Relaxed structures from a DFT study of these cases:
- an O vacancy with added N near the interface of amorphous La2O3 on amorphous HfO2
- an O vacancy near the interface of amorphous La2O3 on amorphous HfO2

They can include metastable forms and reference structures, such as a clean host or a free molecule. Learned potentials proposed many of the starting structures, and made any amorphous part.

A periodic cell (Hf40La36NO133, charge +3), relaxed in r2SCAN:
210
Lattice="11 0 0 0 11 0 0 0 24.8596" pbc="T T T"
La 1.959 9.226 0.03
O 8.256 2.215 0.342
O 4.428 6.202 0.276
Hf 9.615 7.145 0.28
La 1.12 4.796 0.45
O 0.535 7.452 0.759
La 7.622 10.596 0.912
O 0.694 10.851 0.866
La 4.445 1.965 1.1
La 7.526 4.395 1.385
O 8.877 8.555 1.428
O 5.919 8.632 1.536
O 0.265 2.966 1.552
O 9.509 5.618 1.626
O 2.874 8.554 2.005
O 6.029 0.606 2.318
O 4.305 3.695 2.546
La 3.991 6.022 2.743
O 1.513 5.59 2.915
La 0.748 0.747 2.958
O 6.373 5.837 2.964
O 3.229 0.797 3.241
La 0.771 7.841 3.157
La 4.552 9.768 3.165
La 7.731 7.742 3.341
O 9.399 0.197 3.395
O 8.051 3.483 3.487
La 10.527 4.152 3.605
La 7.522 1.247 4.084
O 9.782 7.692 4.404
O 1.018 9.881 4.382
O 0.976 2.542 4.534
O 6.681 9.458 4.525
La 3.423 2.76 4.564
O 3.906 8.157 4.9
La 6.462 4.607 4.995
O 4.086 5.06 4.985
O 5.768 2.423 5.638
La 9.838 9.966 5.58
O 7.317 6.606 5.722
O 10.024 4.222 5.874
La 2.618 10.373 6.089
O 8.552 0.871 6.246
La 5.744 8.252 6.397
La 2.723 6.336 6.504
O 0.69 7.378 6.523
La 9.582 6.395 6.562
O 2.747 1.755 6.69
La 0.411 2.45 6.9
O 5.079 10.411 7.086
O 0.561 10.655 7.072
La 6.646 1.087 7.47
O 9.084 8.701 7.564
O 3.047 8.522 7.705
O 1.684 4.337 7.769
O 4.441 5.493 7.974
La 3.84 3.231 8.267
La 0.605 8.718 8.46
O 9.581 5.965 8.941
O 5.885 7.981 8.996
O 6.459 2.862 9.138
O 0.372 1.966 9.338
La 4.26 9.761 9.252
La 8.048 8.617 9.538
O 4.186 1.111 9.573
O 7.375 10.973 9.567
La 7.894 4.645 9.806
La 0.625 4.885 9.917
La 4.07 6.46 9.974
O 1.786 6.991 9.971
O 2.017 10.155 9.959
La 9.636 0.744 10.35
O 3.08 3.983 10.435
O 10.186 9.422 10.411
O 9.566 3.564 10.734
La 2.07 1.255 10.773
La 5.963 1.39 11.041
O 3.971 8.525 11.519
O 7.719 6.204 11.611
La 1.385 8.76 11.718
O 6.461 3.575 12.055
O 10.922 1.059 12.297
O 4.717 5.869 12.341
O 10.837 7.019 12.338
O 7.957 10.037 12.266
O 3.867 1.59 12.356
O 8.006 1.87 12.524
O 1.083 4.619 12.462
La 3.326 3.88 12.821
La 8.852 7.968 12.936
La 10.067 3.204 12.975
N 7.363 3.033 13.11
Hf 6.614 5.456 13.09
O 2.065 10.733 13.154
Hf 4.296 7.723 13.299
O 2.311 7.443 13.543
O 6.002 0.726 13.729
O 6.353 7.469 13.675
Hf 0.801 6.165 13.845
Hf 8.066 0.096 13.899
Hf 3.873 0.386 14.033
O 9.982 9.864 14.194
Hf 0.494 0.452 14.275
O 4.367 9.433 14.396
O 5.439 4.378 14.509
O 9.585 1.413 14.633
O 1.195 2.332 14.587
O 7.906 5.89 14.685
O 10.639 4.623 14.751
O 2.463 5.028 14.88
O 4.105 2.119 15.017
Hf 6.166 2.434 15.011
O 10.313 7.276 14.979
O 7.654 9.254 15.315
O 4.544 7.044 15.433
O 7.461 0.966 15.798
Hf 6.643 7.3 15.756
O 2.606 10.883 15.813
Hf 1.163 3.752 16.014
O 8.11 3.497 16.057
Hf 4.191 4.946 16.128
Hf 9.368 5.469 16.117
Hf 9.704 8.931 16.091
O 10.98 0.056 16.293
O 5.055 0.123 16.369
Hf 3.926 9.14 16.383
Hf 9.324 1.498 16.786
O 5.452 3.063 16.894
O 2.94 3.489 16.903
O 0.383 5.709 16.866
O 8.528 7.276 16.86
O 5.778 8.587 17.142
Hf 6.786 10.423 17.072
Hf 3.74 1.593 17.222
O 10.694 2.979 17.173
O 5.971 5.646 17.204
O 2.238 8.397 17.174
O 8.797 10.446 17.431
O 3.361 6.075 17.6
Hf 1.441 10.354 17.583
O 10.847 8.912 17.744
Hf 7.123 3.767 17.86
O 1.837 1.419 18.02
O 8.788 4.997 18.051
O 7.856 1.882 18.203
O 3.498 10.381 18.199
Hf 1.42 6.624 18.304
O 10.078 1.093 19.01
O 1.417 4.543 18.983
Hf 4.819 6.27 18.979
O 6.228 10.387 18.985
O 4.589 1.723 19.13
Hf 0.569 2.673 19.183
O 8.466 8.496 19.183
Hf 8.883 6.522 19.309
Hf 9.822 10.034 19.317
O 0.895 10.382 19.562
O 6.819 6.523 19.665
O 10.862 6.973 19.654
O 4.422 4.568 19.826
O 7.026 3.484 19.862
O 4.765 8.008 20.015
Hf 4.44 10.819 19.955
O 2.726 6.664 20.056
Hf 6.674 8.656 20.133
Hf 8.415 1.901 20.341
O 9.932 3.322 20.298
O 8.47 10.784 20.746
O 1.708 2.638 20.841
Hf 5.243 2.881 20.794
Hf 2.424 4.704 20.829
O 3.117 9.672 21.1
O 10.33 9.138 21.217
O 9.056 5.879 21.284
O 5.718 9.976 21.389
O 0.629 5.228 21.483
Hf 1.199 9.983 21.472
O 4.114 1.084 21.641
O 6.694 1.698 21.614
Hf 3.613 7.689 21.819
O 7.565 7.972 21.764
Hf 10.838 7.051 21.948
O 3.704 3.519 22.047
Hf 10.116 4.057 22.284
O 6.084 4.278 22.269
O 9.08 2.216 22.388
O 1.536 8.158 22.42
O 2.987 5.888 22.547
Hf 7.321 5.965 22.469
Hf 8.55 9.604 22.522
O 1.084 0.462 22.7
O 5.368 6.743 22.653
Hf 2.451 2.064 22.858
Hf 4.997 10.759 23.113
O 9.684 8.117 23.333
O 0.638 3.15 23.367
O 8.371 4.42 23.399
Hf 7.255 2.588 23.462
Hf 4.468 4.798 23.615
O 10.59 5.775 23.637
O 4.109 8.87 23.613
O 6.71 9.469 23.802
O 9.076 10.767 23.951
O 3.364 0.622 24.115
O 6.066 1.005 24.208
O 3.052 3.469 24.446
O 7.409 6.659 24.417
La 10.466 1.471 24.575
Hf 5.685 7.798 24.61
O 5.842 3.646 24.704

A periodic cell (Hf40La36NO133, charge +4, net moment 1 μB), relaxed in r2SCAN:
210
Lattice="11 0 0 0 11 0 0 0 24.8596" pbc="T T T"
La 1.982 9.202 0.041
O 8.262 2.202 0.339
O 4.423 6.205 0.257
Hf 9.624 7.136 0.275
La 1.126 4.762 0.498
O 0.551 7.429 0.729
La 7.628 10.586 0.94
O 0.786 10.875 0.9
La 4.463 2.005 1.021
La 7.578 4.376 1.369
O 8.921 8.541 1.453
O 5.962 8.621 1.523
O 0.234 2.964 1.578
O 9.517 5.631 1.646
O 2.879 8.512 2.006
O 5.944 0.618 2.305
O 3.971 3.649 2.485
La 3.938 5.995 2.747
O 6.323 5.76 2.94
La 0.695 0.722 3.008
O 1.449 5.599 2.978
La 0.686 7.828 3.12
La 4.555 9.723 3.173
O 9.331 0.208 3.313
La 7.703 7.68 3.315
O 8.028 3.468 3.485
O 3.133 0.571 3.711
La 10.498 4.143 3.655
La 7.469 1.246 4.07
O 9.732 7.628 4.411
O 0.87 9.821 4.376
O 6.691 9.428 4.496
O 0.903 2.525 4.577
La 3.361 2.749 4.596
O 3.906 8.097 4.88
La 6.449 4.597 5.014
O 4.083 5.034 4.974
La 9.752 9.943 5.553
O 5.73 2.429 5.654
O 7.283 6.604 5.72
O 9.931 4.19 5.931
La 2.566 10.432 6.001
O 8.496 0.865 6.209
La 5.726 8.259 6.373
La 2.71 6.372 6.463
La 9.55 6.384 6.559
O 0.653 7.342 6.565
O 2.672 1.778 6.74
La 0.333 2.415 6.957
O 0.491 10.669 7.025
O 5.06 10.424 7.057
La 6.621 1.091 7.46
O 9.038 8.713 7.547
O 3.007 8.535 7.662
O 1.617 4.317 7.849
O 4.391 5.516 7.951
La 3.784 3.264 8.253
La 0.586 8.751 8.419
O 9.524 6.09 8.971
O 5.838 7.973 8.961
O 6.469 2.863 9.182
La 4.213 9.775 9.192
O 0.234 1.818 9.376
O 4.16 1.125 9.548
La 8.006 8.501 9.491
O 7.295 10.933 9.578
La 7.951 4.642 9.799
O 1.97 10.181 9.945
La 0.638 5.007 9.955
La 4.089 6.483 9.956
O 1.813 7.055 9.979
La 9.586 0.566 10.417
O 3.091 4.011 10.45
O 10.145 9.291 10.489
La 2.035 1.28 10.742
O 9.653 3.723 10.813
La 5.934 1.381 10.967
O 7.619 6.281 11.527
O 3.965 8.563 11.51
La 1.398 8.776 11.709
O 6.795 3.614 12.077
O 10.965 1.016 12.316
O 3.891 1.61 12.341
O 10.887 6.977 12.32
O 8.024 10.085 12.278
O 8.053 1.833 12.443
O 4.679 5.91 12.358
O 1.125 4.623 12.487
La 3.32 3.88 12.832
La 8.931 7.996 12.844
N 7.437 2.88 13.023
La 10.226 3.175 12.974
Hf 6.559 5.607 13.071
O 2.111 10.745 13.17
Hf 4.275 7.789 13.299
O 2.304 7.507 13.586
O 6.363 7.573 13.642
O 6.048 0.777 13.742
Hf 0.826 6.185 13.878
Hf 8.096 0.048 13.968
Hf 3.908 0.424 14.026
O 10.034 9.844 14.205
Hf 0.542 0.436 14.301
O 5.494 4.346 14.435
O 4.401 9.469 14.417
O 9.592 1.392 14.63
O 1.199 2.345 14.596
O 7.89 5.911 14.632
O 10.643 4.622 14.745
O 2.475 5.043 14.879
O 4.122 2.147 15.023
O 10.313 7.269 14.952
Hf 6.193 2.459 15.069
O 7.675 9.308 15.3
O 4.589 7.008 15.382
Hf 6.657 7.35 15.732
O 7.486 0.987 15.832
O 2.613 10.91 15.815
O 8.08 3.541 16.035
Hf 1.173 3.776 16.044
Hf 4.219 4.965 16.105
Hf 9.352 5.475 16.082
Hf 9.722 8.917 16.093
O 10.994 0.064 16.312
O 5.074 0.164 16.38
Hf 3.93 9.197 16.396
Hf 9.352 1.485 16.805
O 0.39 5.722 16.841
O 8.52 7.293 16.808
O 5.47 3.08 16.9
O 2.962 3.506 16.897
O 5.787 8.617 17.114
Hf 6.799 10.452 17.096
Hf 3.741 1.613 17.232
O 10.693 2.985 17.172
O 5.987 5.659 17.186
O 2.259 8.413 17.171
O 8.812 10.433 17.44
O 3.374 6.08 17.567
Hf 1.447 10.363 17.601
O 10.867 8.895 17.739
Hf 7.142 3.798 17.879
O 1.841 1.432 18.024
O 8.809 5.018 18.033
O 7.876 1.904 18.204
O 3.509 10.4 18.197
Hf 1.427 6.637 18.292
O 10.088 1.085 19.006
O 1.421 4.544 18.959
Hf 4.824 6.275 18.961
O 6.247 10.389 18.997
O 4.605 1.728 19.127
Hf 0.568 2.679 19.189
O 8.485 8.475 19.177
Hf 8.901 6.505 19.34
Hf 9.831 10.02 19.331
O 0.9 10.378 19.568
O 6.828 6.515 19.652
O 10.88 6.964 19.654
O 4.441 4.568 19.802
O 7.049 3.498 19.871
O 2.741 6.665 20.024
O 4.779 8.012 19.999
Hf 4.454 10.821 19.963
Hf 6.692 8.646 20.136
Hf 8.426 1.895 20.345
O 9.936 3.319 20.303
O 1.71 2.64 20.838
Hf 5.258 2.886 20.788
Hf 2.439 4.708 20.807
O 8.483 10.772 20.752
O 3.124 9.671 21.086
O 10.344 9.126 21.223
O 9.073 5.865 21.296
O 5.724 9.962 21.39
O 0.645 5.211 21.481
Hf 1.208 9.975 21.48
O 4.13 1.081 21.634
O 6.706 1.694 21.603
Hf 3.636 7.698 21.808
O 7.587 7.962 21.76
O 3.713 3.521 22.02
Hf 10.864 7.036 21.962
Hf 10.136 4.043 22.301
O 6.098 4.271 22.278
O 9.089 2.202 22.392
O 1.557 8.151 22.419
O 3.01 5.893 22.509
Hf 7.337 5.959 22.479
Hf 8.56 9.597 22.541
O 5.388 6.745 22.643
O 1.098 0.454 22.707
Hf 2.454 2.068 22.842
Hf 5.014 10.756 23.111
O 9.69 8.097 23.328
O 0.64 3.128 23.383
O 8.385 4.411 23.413
Hf 7.271 2.582 23.454
Hf 4.468 4.809 23.597
O 10.609 5.755 23.641
O 4.122 8.87 23.607
O 6.727 9.466 23.8
O 9.109 10.726 23.991
O 3.39 0.637 24.108
O 6.092 1.002 24.194
O 3.053 3.474 24.404
O 7.422 6.652 24.423
La 10.485 1.447 24.602
Hf 5.692 7.79 24.608
O 5.839 3.646 24.716

A periodic cell (Hf40La36NO133, charge +2, net moment 1 μB), relaxed in r2SCAN:
210
Lattice="11 0 0 0 11 0 0 0 24.8596" pbc="T T T"
La 1.971 9.224 0.04
O 8.261 2.198 0.347
O 4.43 6.188 0.283
Hf 9.629 7.138 0.29
La 1.138 4.787 0.452
O 0.542 7.459 0.775
La 7.627 10.583 0.913
O 0.704 10.849 0.869
La 4.439 1.95 1.103
La 7.538 4.392 1.382
O 8.862 8.539 1.43
O 0.28 2.968 1.544
O 9.529 5.599 1.619
O 5.911 8.614 1.551
O 2.884 8.563 2.018
O 6.037 0.595 2.312
O 4.242 3.711 2.51
La 4.01 6.021 2.76
O 1.525 5.611 2.945
La 0.762 0.75 2.963
O 6.394 5.817 2.981
O 3.246 0.815 3.199
La 0.793 7.858 3.186
La 4.559 9.773 3.189
O 9.424 0.169 3.376
La 7.73 7.751 3.368
O 8.073 3.476 3.475
La 10.536 4.173 3.603
La 7.549 1.236 4.067
O 9.789 7.709 4.4
O 1.059 9.904 4.402
O 0.98 2.557 4.523
O 6.686 9.471 4.543
La 3.443 2.766 4.553
O 3.923 8.162 4.925
La 6.51 4.594 5.018
O 4.131 5.046 4.997
O 5.792 2.388 5.543
La 9.868 9.981 5.606
O 7.331 6.615 5.738
O 10.008 4.257 5.856
La 2.645 10.382 6.139
O 8.612 0.907 6.224
La 2.737 6.366 6.501
O 0.708 7.447 6.497
La 5.762 8.256 6.453
La 9.601 6.433 6.58
O 2.761 1.779 6.679
La 0.416 2.483 6.879
O 5.084 10.416 7.109
O 0.581 10.686 7.099
La 6.676 1.092 7.445
O 9.051 8.735 7.562
O 1.675 4.394 7.698
O 3.083 8.536 7.752
O 4.436 5.554 7.984
La 3.839 3.275 8.249
La 0.639 8.731 8.482
O 6.462 2.937 8.89
O 9.606 6.011 8.939
O 5.916 8.027 9.03
O 0.416 2.086 9.32
La 4.311 9.819 9.315
O 7.418 0.088 9.589
O 4.211 1.182 9.565
La 8.08 8.699 9.592
La 7.809 4.71 9.761
La 0.6 4.878 9.882
La 4.064 6.49 10.002
O 1.775 6.995 9.98
O 2.056 10.184 9.964
La 9.644 0.84 10.297
O 10.225 9.525 10.335
O 2.981 3.955 10.393
O 9.456 3.523 10.696
La 2.082 1.29 10.757
La 5.956 1.701 11.025
O 6.074 3.967 11.522
O 3.945 8.543 11.535
O 7.715 6.244 11.61
La 1.358 8.798 11.732
O 10.924 1.069 12.278
O 7.967 9.972 12.285
O 3.872 1.619 12.351
O 1.051 4.658 12.44
O 4.576 5.915 12.398
O 10.814 7.068 12.353
O 7.99 1.883 12.588
La 3.304 3.906 12.778
La 10.084 3.219 12.938
Hf 6.522 5.313 12.951
La 8.765 7.883 13.002
O 2.063 10.745 13.164
Hf 4.268 7.737 13.323
N 7.549 2.956 13.363
O 2.264 7.505 13.584
O 5.996 0.723 13.737
O 6.308 7.402 13.667
Hf 0.784 6.19 13.839
Hf 8.057 0.072 13.885
Hf 3.876 0.39 14.016
O 9.986 9.849 14.219
Hf 0.473 0.455 14.271
O 4.384 9.45 14.425
O 5.413 4.337 14.493
O 9.588 1.403 14.622
O 1.185 2.334 14.57
O 10.629 4.62 14.742
O 7.883 5.835 14.667
O 2.449 5.029 14.87
O 4.094 2.083 15.044
Hf 6.174 2.397 15.047
O 10.295 7.245 14.996
O 7.646 9.207 15.31
O 4.506 7.034 15.446
Hf 6.611 7.227 15.72
O 7.473 0.915 15.809
O 2.627 10.878 15.843
Hf 1.146 3.752 15.994
O 8.105 3.457 16.09
Hf 4.169 4.92 16.112
Hf 9.334 5.446 16.095
Hf 9.691 8.901 16.091
O 10.993 0.076 16.306
O 5.078 0.113 16.42
Hf 3.932 9.127 16.397
Hf 9.323 1.48 16.779
O 5.439 3.048 16.918
O 2.917 3.467 16.893
O 0.373 5.691 16.874
O 8.513 7.247 16.86
O 5.776 8.54 17.142
Hf 6.796 10.362 17.067
Hf 3.736 1.572 17.219
O 10.705 2.953 17.177
O 5.956 5.618 17.19
O 2.238 8.377 17.181
O 8.805 10.429 17.439
O 3.349 6.041 17.604
Hf 1.444 10.339 17.583
O 10.846 8.898 17.738
Hf 7.117 3.745 17.876
O 8.781 4.975 18.049
O 1.848 1.392 18.056
O 7.87 1.87 18.222
O 3.499 10.348 18.221
Hf 1.415 6.608 18.295
O 10.088 1.073 19.034
O 1.42 4.528 18.993
Hf 4.816 6.255 18.966
O 6.235 10.353 18.987
O 4.597 1.704 19.142
Hf 0.576 2.657 19.18
O 8.47 8.478 19.185
Hf 8.884 6.502 19.298
Hf 9.828 10.015 19.319
O 0.899 10.344 19.566
O 6.821 6.505 19.654
O 10.861 6.958 19.657
O 4.433 4.556 19.827
O 7.034 3.47 19.879
O 4.768 7.984 20.023
Hf 4.451 10.802 19.955
O 2.727 6.65 20.061
Hf 6.676 8.632 20.133
Hf 8.425 1.883 20.343
O 9.939 3.307 20.306
O 1.713 2.626 20.848
Hf 5.249 2.863 20.795
Hf 2.428 4.691 20.829
O 8.474 10.765 20.753
O 3.126 9.66 21.117
O 10.331 9.122 21.227
O 9.058 5.861 21.285
O 5.726 9.956 21.395
O 0.635 5.216 21.489
Hf 1.204 9.965 21.476
O 4.12 1.068 21.649
O 6.7 1.681 21.621
Hf 3.617 7.671 21.821
O 7.567 7.952 21.769
Hf 10.838 7.037 21.947
O 3.713 3.507 22.046
Hf 10.122 4.044 22.288
O 6.093 4.262 22.279
O 9.086 2.203 22.399
O 1.538 8.141 22.425
Hf 7.328 5.95 22.479
Hf 8.551 9.588 22.524
O 2.991 5.872 22.555
O 1.088 0.449 22.7
O 5.373 6.725 22.662
Hf 2.457 2.05 22.854
Hf 4.999 10.742 23.114
O 9.68 8.096 23.336
O 0.644 3.138 23.371
O 8.38 4.407 23.409
Hf 7.258 2.574 23.466
Hf 4.475 4.783 23.618
O 10.602 5.765 23.645
O 4.115 8.853 23.622
O 6.714 9.452 23.81
O 9.086 10.748 23.953
O 3.366 0.604 24.119
O 6.07 0.99 24.207
O 3.057 3.45 24.438
O 7.41 6.64 24.428
La 10.47 1.461 24.578
Hf 5.688 7.783 24.622
O 5.849 3.633 24.712

A periodic cell (Hf40La36NO133, charge -1), relaxed in r2SCAN:
210
Lattice="11 0 0 0 11 0 0 0 24.8596" pbc="T T T"
La 1.963 9.17 0.089
La 1.222 4.718 0.296
O 4.434 6.162 0.304
Hf 9.657 7.12 0.349
O 8.278 2.17 0.357
O 0.58 7.359 0.87
La 7.612 10.559 0.912
O 0.699 10.832 0.875
La 4.361 1.95 1.097
O 0.315 3.04 1.494
La 7.569 4.348 1.476
O 8.864 8.53 1.456
O 5.9 8.564 1.595
O 9.479 5.642 1.739
O 2.882 8.564 2.056
O 5.997 0.597 2.251
O 3.743 3.801 2.377
La 4.043 6.02 2.864
La 0.741 0.789 2.976
O 3.233 0.839 3.139
O 6.375 5.715 3.055
La 4.551 9.786 3.227
La 0.788 7.956 3.333
O 9.475 0.148 3.42
La 7.692 7.704 3.426
O 8.136 3.443 3.541
La 10.579 4.273 3.671
O 1.566 5.855 3.748
La 7.528 1.203 4.038
O 0.94 2.58 4.545
La 3.429 2.79 4.536
O 9.732 7.832 4.477
O 6.614 9.438 4.505
O 1.102 10.014 4.486
O 3.903 8.141 4.942
O 4.269 4.934 5.054
O 5.728 2.23 5.27
La 6.596 4.489 5.313
La 9.867 10.07 5.688
O 7.312 6.663 5.823
O 9.964 4.368 5.862
O 8.467 0.905 6.223
La 2.664 10.535 6.236
La 2.602 6.41 6.339
O 0.662 7.646 6.526
La 5.66 8.235 6.548
La 9.591 6.555 6.653
O 2.783 1.947 6.767
La 0.419 2.657 6.925
O 5.098 10.475 7.115
O 0.563 10.904 7.184
La 6.56 1.235 7.467
O 1.638 4.565 7.632
O 9.133 8.809 7.643
O 6.45 3.604 7.795
O 3.064 8.784 7.788
O 4.322 5.875 7.876
La 3.906 3.519 8.236
La 0.667 8.889 8.518
O 9.539 5.941 8.989
O 5.893 8.093 9.103
O 0.253 2.478 9.346
La 4.381 10.026 9.411
O 4.525 1.429 9.457
La 7.584 4.763 9.524
O 7.336 0.105 9.572
La 8.049 8.854 9.691
La 0.619 5.027 9.933
O 1.751 7.097 9.94
La 4.054 6.626 10.003
O 2.098 10.372 9.987
La 9.606 0.918 10.237
O 2.809 3.964 10.309
O 10.241 9.566 10.397
O 8.408 2.937 10.515
La 2.037 1.524 10.605
O 5.721 4.246 11
La 6.183 1.823 11.332
O 3.914 8.588 11.55
La 1.336 8.803 11.732
O 8.01 5.586 11.91
O 0.006 1.401 12.14
O 7.511 9.25 12.199
O 3.752 1.593 12.269
O 10.82 7.032 12.294
O 8.392 0.957 12.388
O 0.971 4.63 12.395
O 4.309 5.923 12.354
La 3.162 3.881 12.759
Hf 6.267 5.078 12.816
La 9.291 3.275 12.887
La 8.696 7.474 13.087
O 1.883 10.579 13.234
N 6.976 3.19 13.275
Hf 4.231 7.727 13.347
O 5.882 0.613 13.592
O 2.23 7.467 13.584
Hf 7.713 10.619 13.598
O 6.219 7.137 13.653
Hf 0.763 6.133 13.804
Hf 0.243 0.529 13.958
Hf 3.648 0.455 13.973
O 9.747 9.966 14.071
O 1.723 1.985 14.363
O 4.312 9.521 14.39
O 5.143 4.522 14.54
O 10.554 4.607 14.677
O 10.15 2.025 14.84
Hf 6.283 2.334 14.945
O 2.273 4.889 14.854
O 7.922 5.844 14.892
O 4.223 2.042 15.036
O 10.334 7.303 14.971
O 7.627 8.965 15.365
O 7.68 0.734 15.529
O 4.429 7.166 15.487
Hf 0.981 3.345 15.594
Hf 6.514 7.073 15.742
Hf 9.742 8.969 16.03
O 2.774 10.909 15.969
O 8.017 3.26 16.086
Hf 3.993 4.762 16.146
O 0.01 10.894 16.115
Hf 9.44 5.481 16.196
Hf 3.982 9.127 16.387
O 5.226 0.134 16.507
Hf 9.32 1.48 16.738
O 2.692 3.298 16.774
O 5.318 3.087 16.928
O 0.321 5.817 16.933
Hf 6.865 10.268 17.047
O 8.707 7.237 17.06
Hf 3.752 1.527 17.174
O 10.737 2.977 17.188
O 5.902 5.585 17.206
O 2.271 8.386 17.173
O 5.799 8.48 17.206
O 8.851 10.42 17.424
Hf 1.457 10.32 17.541
O 3.317 6.005 17.623
O 10.865 8.907 17.741
Hf 7.05 3.683 17.83
O 8.716 4.892 18.043
O 1.849 1.315 18.101
O 7.823 1.788 18.184
Hf 1.413 6.635 18.29
O 3.532 10.3 18.273
Hf 4.824 6.266 18.942
O 10.114 1.068 18.962
O 1.441 4.564 19.03
O 6.283 10.318 18.999
Hf 0.631 2.683 19.103
O 4.61 1.691 19.156
Hf 8.894 6.538 19.175
O 8.488 8.521 19.253
Hf 9.868 10.019 19.308
O 6.851 6.527 19.627
O 0.929 10.29 19.573
O 10.852 6.972 19.693
O 7.039 3.438 19.843
O 4.467 4.574 19.83
Hf 4.495 10.791 19.942
O 2.741 6.663 20.11
O 4.784 7.965 20.067
Hf 6.688 8.617 20.156
Hf 8.445 1.875 20.308
O 9.977 3.271 20.292
O 1.751 2.634 20.828
Hf 5.269 2.85 20.777
Hf 2.44 4.699 20.834
O 8.544 10.804 20.778
O 3.178 9.664 21.188
O 9.063 5.845 21.286
O 10.343 9.125 21.261
O 5.775 9.962 21.421
O 0.652 5.221 21.521
Hf 1.235 9.945 21.478
O 6.729 1.693 21.611
O 4.141 1.066 21.666
Hf 3.619 7.645 21.842
O 7.58 7.948 21.814
Hf 10.813 7.033 21.935
O 3.752 3.519 22.025
Hf 10.112 4.042 22.258
O 6.137 4.242 22.305
O 9.095 2.205 22.401
O 1.542 8.12 22.432
Hf 7.367 5.944 22.505
Hf 8.583 9.582 22.523
O 2.989 5.853 22.62
O 1.087 0.456 22.671
O 5.387 6.687 22.684
Hf 2.493 2.024 22.794
Hf 4.993 10.704 23.129
O 0.655 3.14 23.35
O 8.405 4.393 23.432
O 9.71 8.1 23.387
Hf 7.267 2.567 23.475
Hf 4.522 4.774 23.616
O 10.601 5.75 23.669
O 4.115 8.815 23.667
O 6.701 9.435 23.852
O 9.078 10.75 23.96
O 3.354 0.575 24.126
O 6.058 0.99 24.183
O 3.08 3.392 24.366
O 7.429 6.626 24.456
La 10.485 1.453 24.56
Hf 5.692 7.749 24.66
O 5.857 3.626 24.767
